Calculated properties

Compound, Space group, Case, Functional, Remark, Result
W2C, P-31m, "Na migration by the vacancy mechanism, on W's site, paired with a vacancy of W, rich limits set by the pure elements or spontaneous vacancies, ignoring other compounds", PBEsol on r2SCAN geometries, the same calculation in r2SCAN missed its lab check; diffusion in real samples may be far faster, "activation energy of diffusion with equilibrium vacancies, W-rich 5.14 eV; activation energy of diffusion with equilibrium vacancies, C-rich 5.04 eV"
monoclinic HfO2, P21/c, "La on Hf's site next to interstitial H, charge 0, C1 symmetry, atom: the defect's H, with 1 O, 1 Hf and 1 La as neighbours", DFT (r2SCAN), -, "highest single-atom vibrational wavenumber with all other atoms frozen 3405 cm⁻¹; ν̃_E (intermediate-stiffness axis, all other atoms fixed) 914 cm⁻¹; lowest vibrational wavenumber from the single-atom partial Hessian (all other atoms frozen) 659 cm⁻¹"
gas-phase SiH3N(CH3)2 + CH3CH2OH ⟶ SiH2(N(CH3)2)(OCH2CH3) + H2, -, -, ωB97X-D3(BJ), -, new Si–O bond length in the first product 1.65 Å; Mayer bond index for the Si-O bond formed in the first product 1.15; partial atomic charge (Hirshfeld) on Si in product 1 0.40 e; d(H–H) of the new bond in the second product 0.76 Å; Mayer bond order between the two newly bonded H atoms of the second product 1.00
"InN(0001)-2x2 (N adatoms, otherwise H-covered)", -, "reaction CH3* + H* → CH4(g) (recombinative desorption) at an adatom and the nearest rest atom (N-CH3 and In-H), 1.30 nm² supercell", r2SCAN+rVV10, -, change in activation barrier due to zero-point energy -0.11 eV
wurtzite AlN, -, "complex formed by Ca on the Al site and Zn on the Al site, energetically preferred configuration in each charge state", hybrid DFT (HSE06), not checked against measurements, "acceptor ionization energy (0/−1) 0.91 eV; pressure derivative of the (0/-1) level position above the valence-band maximum 2 meV/GPa; d(EC − ET)/dp, 0/-1 level 42 meV/GPa"
hexagonal GaN, -, "complex formed by Fe on the Ga site and Li on the Ga site, charge 0, spin 5/2, about C1 symmetry, nucleus: Fe with 4 N at 1.85 to 1.95 Å, part of the defect and with the most spin", hybrid DFT (HSE06), "transition-metal guests' couplings missed their lab check; the ground state is unsure; may be spin-contaminated; the orbital term is left out, and may be large", principal component of the ⁵⁷Fe hyperfine tensor (smallest in absolute value) -11.4 MHz; intermediate-magnitude eigenvalue of the iron-57 hyperfine A-tensor -11.8 MHz; ⁵⁷Fe HFC tensor eigenvalue of greatest magnitude -14.9 MHz; core-polarization contribution to the ⁵⁷Fe isotropic hyperfine coupling constant -25.3 MHz
SiC, F-43m, "W on Si's site at the Si core of the 90° Shockley partial, Burgers vector 1/6⟨112⟩, line along ⟨110⟩, glide plane (111), core structure: glide set, with the double-period reconstruction, one defect per 12.3 Å of line", dielectric-dependent r2SCAN hybrid on r2SCAN geometries, the same calculation in r2SCAN missed its lab check in Si, "defect–dislocation binding energy for q = +1, positive for attraction 1.06 eV"
interstitial carbon close to the interface of Al2O3 with the (0001) face of 4H-SiC, -, "3.1 Å into the amorphous Al2O3 from interface 1, the Si face, (0001), of 4H-SiC against Al2O3, bonded to 1 Al + 2 O at charge +2, bonded to 4 Al at charge -4, Fermi level at the VBM of 4H-SiC, against graphite", hybrid DFT (HSE06), one site in one model; includes a wider rearrangement of the stack; the defect moves or rebonds away from this site; its depth differs with its charge; not checked against measurements, formation energy (q = -3) 9.19 eV
Si2N2O, Cmc21, "Co on the Si site, charge 0, spin 5/2, about C1 symmetry, nucleus: Si with 1 O at 1.62 Å and 3 N at 1.71 to 1.73 Å, 2.98 Å from the atom with the most spin", hybrid DFT (HSE06), -, integrated spin magnetization in the atom's Voronoi volume 0.017 electrons; s-projected spin magnetization within the atom's PAW sphere 0.001 electrons; site-projected net spin of p character (PAW sphere) 0.004 electrons; integrated d spin density inside the atomic PAW sphere 0.007 electrons
amorphous In-Ga oxide (In:Ga = 2:1), -, "O atom (bonded to 4 In; 2.86 Å from the defect) at interstitial H (charge -1; as a hydroxyl; nearest metals In at 2.6 Å, In at 2.6 Å, Ga at 2.8 Å, Ga at 2.9 Å and In at 2.9 Å)", LAK on r2SCAN geometries, "such values missed their lab check; a learned potential made the glass; it may ionize in a larger cell; metals trap two of the electrons, and in HSE06 such forms are almost never as stable as charge +1; includes a lasting rearrangement of the glass", ¹⁷O NMR quadrupolar coupling parameter C_Q 1.88 MHz
"amorphous mixed oxide of indium, gallium and zinc in the atomic proportions 5:1:3", -, "In atom (bonded to 6 O; 3.92 Å from the defect) at an O vacancy with one H 2.4 Å away (charge -1; as H on metal; the missing O was bonded to 2 In, 1 Ga and 1 Zn; the metals nearest to the vacant site are In at 1.5 Å, In at 1.8 Å, Zn at 2.6 Å, Ga at 2.9 Å and Zn at 3.7 Å)", DFT (r2SCAN), "such values missed their lab check, which had only other elements; a learned potential made the glass; it may ionize in a larger cell; metals trap two of the electrons, and in HSE06 such forms are almost never as stable as charge +1", C_Q(¹¹⁵In) 115 MHz; asymmetry ηQ of the quadrupole coupling tensor 0.69
elementary step SiCl4* → SiCl3* + Cl* on the Ni/Si-terminated NiSi(111) surface precovered by 0.6 iPr-dad nm⁻², -, "1.54 nm² cell, iPr-dad: 1,4-diisopropyl-1,4-diazabutadiene", rev-vdW-DF2, this method missed its lab check on clean surfaces' barriers; the saddle is mainly another motion than the bond's breaking, activation energy from the adsorbed reactant 0.38 eV; energy of the activated complex relative to the reactant in the gas phase -0.12 eV
β-Si3N4, -, "Fe on the Si site, energetically preferred configuration in each charge state", DFT (r2SCAN), the supercell may bias an open shell's anisotropy; not checked against measurements, "dE_f/dε_∥ ((001) biaxial strain, tension positive, charge state -2, EF = E_VBM) -206 meV/%; rate of change of the formation energy with uniaxial-stress tensile strain along [100], q = -2, Fermi energy at the valence band edge, lowest value over orientations -95 meV/%; strain coefficient of the formation energy (tension positive) for uniaxial loading along [100] with free lateral relaxation, most positive over orientations, charge -2, Fermi level at EV -28 meV/%"
amorphous Ga2O3, -, "O atom (bonded to 3 Ga; 3.73 Å from the defect) at interstitial H (charge -1; as a hydroxyl; nearest metals Ga at 2.5 Å, Ga at 2.5 Å, Ga at 2.7 Å, Ga at 2.9 Å and Ga at 3.1 Å)", DFT (r2SCAN), "not checked against measurements; a learned potential made the glass; metals trap two of the electrons; without the cell's charged background, about 0.2 eV higher per unit of positive charge; with the core hole its sign may differ", "initial-state chemical shift of the O 1s binding energy from its mean in the defect-free film -0.15 eV; O 1s binding energy shift in the initial-state approximation, relative to the same atom without the defect -0.01 eV"
hydroxylated (101) face of α-cristobalite SiO2 with 4.9 OH nm⁻² present as single silanols, -, "band of the rock of CH3 bonded to Si (the highest in wavenumber of 3 such; 3 modes per cell) at the reacting site before the step O-SiMe3* + ZnEt2 → O-ZnEt* + SiMe3Et (earlier: SiMe3(NMe2) binds at O-H and loses NMe2 as HNMe2), 1.6 nm² surface cell", DFT (PBEsol), not checked against measurements, per-cell infrared absorption intensity for light polarized normal to the surface 48 km/mol
rutile SnO2, P42/mnm, "complex formed by In on the Sn site and Nb on the Sn site, charge +1, spin 1/2, about Cs symmetry, nucleus: Sn with 6 O at 2.01 to 2.18 Å, 2.18 Å from the atom with the most spin", hybrid DFT (HSE06), the isotropic part lacks core polarization, isotropic component of the tin-119 hyperfine tensor 102 MHz; ¹¹⁹Sn dipolar hyperfine coupling T (A∥ = a_iso + 2T) 5.48 MHz
N on O's site near the interface of amorphous Al2O3 on amorphous InGa3Zn2O8, -, "1.2 Å into the amorphous Al2O3 from interface 1, at a site bonded to 2 Al + 1 Ga", HISS, one site in one model; the same calculation in HSE06 missed its lab check, (0/-1) charge transition level above the VBM of amorphous InGa3Zn2O8 2.71 eV
wurtzite ZnO:Ge with 2.08% cation-site substitution and 2.08% of cation sites vacant for charge compensation, -, "zero pressure, one Zn46GeO48 SQS, single-domain state", hybrid DFT (HSE06), not checked against measurements, elastic stiffness C11 199 GPa; elastic stiffness C12 111 GPa; elastic stiffness C13 96 GPa; elastic stiffness C33 205 GPa; elastic stiffness C44 41 GPa
alpha-Al2O3, R-3c, "complex formed by C on the O site and Y on the Al site, charge +1, spin 1/2, about C1 symmetry, nucleus: Al with 5 O at 1.86 to 1.99 Å and 1 C at 2.10 Å, 2.1 Å from the atom with the most spin", PBEsol on HSE06 geometries, "a lower, rearranged state exists", e²qQ/h of ²⁷Al -3.63 MHz; integrated spin magnetization in the atom's Voronoi volume 0.031 electrons
non-crystalline InGaZnO4 formed by cooling at 3 kelvin per picosecond, -, "In atom (bonded to 5 O; 3.26 Å from the defect) at interstitial H (charge -1; as H on metal; nearest metals Zn at 1.6 Å, Ga at 1.7 Å, Zn at 3.0 Å, Ga at 3.2 Å and In at 3.3 Å)", LAK on r2SCAN geometries, "such values missed their lab check, which had only other elements; a learned potential made the glass; usually not the lowest form at this charge", C_Q(¹¹⁵In) 175 MHz
free-standing (-111) slab of monoclinic (P21/c) HfO2 with 6 cation layers, -, "each face with 2 H2O taken up, 2 Gd-for-Hf substitution plus 1 O vacancy per 44 Å² cell, dopants in the slab center", r2SCAN+rVV10, not checked against measurements; sensitive to the arrangement of H, magnitude of the doping-induced change in the vacuum-level step 0.56 eV
"atomic N adsorbed on Ge(111), with one H on each top Ge atom", -, coverage 0.80 per nm², r2SCAN+rVV10, "at best metastable, as a reacted form is lower in r2SCAN+rVV10; a bond of the surface opens", shortest N_ads–Ge_surf bond distance 1.81 Å
the reactant complex of the gas-phase protolysis TaI5 + CH3SH → Ta(CH3S)I4 + HI, -, singlet, PBE0-D3(BJ)//ωB97X-D3(BJ), not checked against measurements, 298 K enthalpy referenced to the isolated reactants -75.1 kJ/mol
monoclinic (P21/c) Hf0.5Zr0.5O2 with Al on 6.25% of cation sites and F on 3.12% of anion sites, -, "fully relaxed, single Hf15Zr15Al2O62F2 SQS", DFT-LDA, not checked against measurements, calculated band gap Eg (counting any defect levels) 3.75 eV